r²SCAN on HSE06 geometries run on wurtzite AlN [P6₃mc, no. 186], scandium dopant on an aluminum site complexed with a titanium dopant on an aluminum site, charge -1, spin 1, about Cs symmetry, nucleus: N with 2 Al at 1.81 Å, 1 Ti at 2.03 Å and 1 Sc at 2.05 Å, 2.03 Å from the atom with the most spin (remark: in a test radical the isotropic part was over 25% off the all-electron value) finished: ¹⁴N Fermi contact hyperfine constant = -1.95 MHz, dipolar hyperfine coupling T of ¹⁴N (A∥ = A_iso + 2T) = -0.66 MHz